Q: What does r2SCAN give for the Cl-O pair (Cl on Cu's site and interstitial O) in Cu in Fm-3m (108-site supercell, 3.53 Å apart, sharing 1 host neighbour, O beside 6 Cu)?
A: The shortest O-Cu distance is 1.92 Å.